Simulation summary

## 4H-SiC, B–O defect pair (B(C)–O(i)), 4H polytype, charge 0, spin 1/2, on the hexagonal site of C, about Cs symmetry, nucleus: C with 4 Si at 1.86 to 1.90 Å, 3.0 Å from the atom with the most spin, mean of 2 alike
hybrid DFT (HSE06) results
remark: this charge is never the stable one
¹³C hyperfine A-tensor eigenvalue closest to zero: 14.6 MHz
¹³C hyperfine principal value A2 (intermediate in magnitude): 14.8 MHz
principal ¹³C hyperfine coupling constant of largest magnitude: 24.6 MHz
core-polarization contribution to the ¹³C isotropic hyperfine coupling constant: -3.20 MHz